When an isolated W adatom on Cu(111) whose top layer contains In at a fraction of 1/4 is calculated with transition-state theory on r2SCAN+rVV10 (remark: not checked against measurements; the adatom is metastable, as it's lower once it enters or rearranges the surface; functionals disagree on its spin; the added element's arrangement is assumed; the prefactor is assumed, and may be tenfold off), the site-exchange rate per path with a top-layer atom, 25 °C is 0.064 s⁻¹, the site-exchange rate per path with a top-layer atom, 100 °C is 32 s⁻¹, the site-exchange rate per path with a top-layer atom, 250 °C is 39000 s⁻¹ and the site-exchange rate per path with a top-layer atom, 400 °C is 2e+06 s⁻¹.